Computed values

compound	symmetry	system	functional	remark	surface energy [J/m2]
(100) Zr2Zn3 surface	Fdd2, #43	6.9 Å film	HSE12s	doubtful: it includes the strain energy of another functional's geometry	1.69
(010) MgCd4Se2Te3 surface	Cm, #8	4.5 Å film	r2SCAN+rVV10	doubtful: it includes the strain energy of another functional's geometry	0.36
(110) V2FeGa surface	Ama2, #40	9.3 Å film	DFT-HSE06	doubtful: it includes the strain energy of another functional's geometry	2.61
(11-20) WC-type ZrSe surface	-	10.6 Å film	PET-OMat-S (machine-learned potential)	-	1.13